formula  space group  case  experiment  method  remark  result
Au3Zn(111)  Pm-3m  7.0 Å slab  -  DFT-LDA  doubtful: it includes the strain energy of another functional's geometry  surface energy γ 1.29 J/m2
antifluorite K2Se  Fm-3m  -  formation enthalpy = -395 kJ/mol (298 K)  PET-OMat-S (machine-learned potential)  -  ΔEf -1.11 eV/atom
ReWMoO9  P3m1  -  -  DFT (PBEsol)  -  ΔEf -1.95 eV/atom
Ti3W3C5  Cm  neutral point defect V_C (site 2 of 3), 33-atom simulation cell  -  DFT-LDA  -  density of states within about 0.4 eV of the Fermi energy 0.371 states/eV per atom
4H-Ag(0001)  P6_3/mmc  11.7 Å slab  Ag (Fm-3m): mean surface energy = 1.14 J/m² (crystal-vapor)  PBE+D2  doubtful: it includes the strain energy of another functional's geometry  surface energy γ 1.39 J/m2
Mn2Fe3  -  (001)-oriented film, parent-cubic {310} orientation, thickness of about 13 Å, with replacement of the outermost manganese by cobalt  -  DFT (PBEsol)  -  WF 4.43 eV
CoCu2(110)  C2/m  7.1 Å slab  -  DFT (PBEsol)  -  mean nearest-neighbour distance 2.375 angstrom; slab thickness d between the centres of the outermost atoms 6.089 angstrom; shortest nearest-neighbor distance 2.255 angstrom
MgO  Fm-3m  -  band gap = 7.7 eV (direct, optical)  PBEsol+D3(BJ)  -  calculated min. direct gap 4.427 eV